Simulation summary

PET-OMAD-S+D3(BJ) (machine-learned potential) run on Te5Se [No. 5] (remark: doubtful) finished: mixing energy relative to Te and Se in the P3121 structure = -4.693 meV per atom
vdW-DF-cx run on TeSe2 [C2] (remark: doubtful: the cell and its end members may not have kept one structure) finished: mixing energy relative to Te and Se in the P3121 structure = -25.52 meV per atom
SevenNet-l3i5+D3(BJ) (machine-learned potential) run on Te4Se5 [No. 1] (remark: doubtful: the cell and its end members may not have kept one structure) finished: mixing energy relative to Te and Se in the P3121 structure = -23.42 meV per atom
PBEsol+D3(BJ) run on TeSe [No. 5] (remark: doubtful: it relaxed to a cell whose proportions differ from the given one's by over 8%) finished: mixing energy relative to Te and Se in the P3121 structure = -20.25 meV per atom